orthorhombic AgPSe(100) slab (space group Pnma), slab thickness = 12.3 Å by HISS+SOC (remark: doubtful: it includes the strain energy of another functional's geometry) => surface formation energy 0.19 J/m^2
tetragonal ZnCN2(110) slab (space group I-42d), slab thickness = 6.2 Å by r2SCAN => surface formation energy 0.38 J/m^2
tetragonal RhCo3(110) slab (space group P4/mmm), slab thickness = 3.6 Å by MACE-MPA-0 (machine-learned potential) => surface formation energy 2.37 J/m^2
Co2PtNi3 (space group Amm2), (010) surface, 7.7 Å film by PBEsol => surface formation energy 2.62 J/m^2
cubic Rb3CrH6(110) slab (space group Fm-3m), slab thickness = 6.2 Å by r2SCAN+rVV10 (remark: doubtful: it includes the strain energy of another functional's geometry) => surface formation energy 0.38 J/m^2
tetragonal Zn2SnGeAs4(100) slab (space group I-4), slab thickness = 8.6 Å by BEEF-vdW (remark: doubtful: it includes the strain energy of another functional's geometry) => surface formation energy 0.75 J/m^2
rhombohedral InGaAl3Sb5(11-20) slab (space group R3m), slab thickness = 8.8 Å by MACE-MPA-0 (machine-learned potential) => surface formation energy 0.46 J/m^2
orthorhombic TlFeBr4(001) slab (space group Pnna), slab thickness = 15.2 Å by PBEsol (remark: not the ground state) => surface formation energy 0.04 J/m^2
monoclinic CaPSe3(110) slab (space group P2_1/c), slab thickness = 9.0 Å by r2SCAN (remark: doubtful: it includes the strain energy of another functional's geometry) => surface formation energy 0.52 J/m^2
tetragonal TaB2(100) slab (space group I4_1/amd), slab thickness = 6.4 Å by r2SCAN+rVV10 => surface formation energy 2.82 J/m^2
orthorhombic V2Rh3(110) slab (space group Immm), slab thickness = 8.6 Å by r2SCAN => surface formation energy 2.31 J/m^2
orthorhombic Au2In(100) slab (space group Cmc2_1), slab thickness = 4.4 Å by PBEsol (remark: doubtful: the cells may differ in a second way, such as a distortion that only some of them made, so their differences needn't come from the stated change) => surface formation energy 0.81 J/m^2
Ag3Te2 (space group P-421m), (101) surface, 8.3 Å film by HSE06 (remark: doubtful: it includes the strain energy of another functional's geometry) => surface formation energy 0.18 J/m^2
Ti5WCo4 (space group P4/mmm), (101) surface, 11.8 Å film by HISS (remark: doubtful: it includes the strain energy of another functional's geometry) => surface formation energy 2.90 J/m^2
orthorhombic Zn2ZrGe2(001) slab (space group Cmcm), slab thickness = 9.5 Å by r2SCAN+D3(BJ)-ATM => surface formation energy 1.49 J/m^2
tetragonal Ag7Al(100) slab (space group I4/mmm), slab thickness = 10.1 Å by HSEsol (remark: doubtful: it includes the strain energy of another functional's geometry) => surface formation energy 1.14 J/m^2